DFT results

Compound, Space group, Method, Result
Zr4C2BiAs, "P-6m2, no. 187", r²SCAN, total DOS at the Fermi energy calculated with SOC 0.48 per eV per atom
NbCoIrZn, "F-43m, no. 216", r²SCAN, total magnetic moment per atom 0.00 μB per atom
BaRuIrO6, "P312, no. 149", r²SCAN, O 2p electron count per atom (filled states) 4.9; VBM-referenced center of mass of the occupied O 2p partial DOS -3.94 eV
Li2BaMg(PO4)2, P-3, r²SCAN, ⟨q_Bader⟩(Li) 0.90 e; ⟨q_Bader⟩(Ba) 1.63 e; ⟨q_Bader⟩(Mg) 1.79 e; ⟨q_Bader⟩(P) 3.86 e; ⟨q_Bader⟩(O) -1.62 e
C4H12Br4CuN2, C2/c, r²SCAN+rVV10, ΔHf -0.32 eV per atom
Mg8AgAu2, "Immm, no. 71", r²SCAN, position of the reflectivity dip 650 nm; R at the reflectance dip 65 %
Pu2Br4F, "R-3m, no. 166", r²SCAN+rVV10, total magnetic moment per atom 1.57 μB per atom
MgCd3S4, "P-43m, no. 215", r²SCAN+rVV10, me* 0.21 m_0